Calculated properties

Task: estimate the PBEsol result for LiScS₂ (R3̄m) (under uniaxial strain of +2.25% in the [11̄00] direction, other dimensions fixed).
Answer: mean distance to the nearest neighbour 2.579 Å, shortest distance from S to its first shell of neighbours 2.564 Å and longest distance from S to its first shell of neighbours 2.662 Å

Task: estimate the PBEsol result for InAlP₂ (P4̄m2) (under uniaxial strain of -3.6% in the [100] direction, other dimensions fixed).
Answer: mean distance to the nearest neighbour 2.387 Å, shortest distance from In to its first shell of neighbours 2.495 Å and longest distance from In to its first shell of neighbours 2.504 Å

Task: estimate the PBEsol result for Ga₃P₂Sb (I4̄m2) (in the Ga₃P₂As lattice).
Answer: mean distance to the nearest neighbour 2.357 Å and mean distance from the Sb site to its 4 nearest neighbours 2.517 Å

Q: What does PBEsol give for Sr2InTaO6 (I4/m) (on the lattice of Sr2GaTaO6)?
A: The mean distance to the nearest neighbour is 2.058 Å and the mean distance from the In site to its 6 nearest neighbours is 2.069 Å.

Task: estimate the PBEsol result for KYS₂ (R3̄m) (in the KBiS₂ lattice).
Answer: mean distance to the nearest neighbour 2.890 Å and mean distance from the Y site to its 6 nearest neighbours 2.774 Å

Task: estimate the PBEsol result for LiHg (Pm-3m) (on the lattice of LiPb).
Answer: mean distance to the nearest neighbour 3.040 Å and mean distance from the Hg site to its 8 nearest neighbours 3.040 Å

Q: What does PBEsol give for AlB2-type NbB₂ (under uniaxial strain of +2% in the [112̄0] direction, other dimensions fixed)?
A: The mean distance to the nearest neighbour is 2.001 Å, the shortest distance from Nb to its first shell of neighbours is 2.429 Å and the longest distance from Nb to its first shell of neighbours is 2.448 Å.

Q: What does PBEsol give for WC-type NbN (+2% equibiaxial strain in (112̄0), other strain components zero)?
A: The mean distance to the nearest neighbour is 2.242 Å, the shortest distance from N to its first shell of neighbours is 2.242 Å and the longest distance from N to its first shell of neighbours is 2.258 Å.

Task: estimate the PBEsol result for hexagonal MgB₂ (under uniaxial strain of +1.6% in the [0001] direction, other dimensions fixed).
Answer: mean distance to the nearest neighbour 2.015 Å, shortest distance from Mg to its first shell of neighbours 2.506 Å and longest distance from Mg to its first shell of neighbours 2.506 Å

Q: What does PBE+D3(BJ) give for HfSeTe (R3m) (in the MoSeTe lattice)?
A: The mean distance to the nearest neighbour is 2.688 Å and the mean distance from the Hf site to its 6 nearest neighbours is 2.737 Å.

Q: What does r2SCAN give for HfVNbN₃ (I4mm) (in the HfTiNbN₃ lattice)?
A: The mean distance to the nearest neighbour is 2.115 Å and the mean distance from the V site to its 6 nearest neighbours is 2.218 Å.

Task: estimate the PBEsol result for VN (P6̄m2) (in the TaN lattice).
Answer: mean distance to the nearest neighbour 2.216 Å and mean distance from the V site to its 6 nearest neighbours 2.216 Å